DFT results

crystal & case & functional & remark & log10 of the reactive sticking probability at 300 °C, assuming no blocking by the layer \\
\hline
the reaction Ru(EtCp)2* → Ru(EtCp)* + (EtCp)* on Ru(0001) precovered with 7.5 CO per nm² & 1.59 nm² cell & harmonic transition-state theory on RPBE//rev-vdW-DF2 & any barrier to entering the layer is left out; DFT didn't follow the whole path; may be too fast, as any rise to the separated fragments isn't counted & -32.6 \\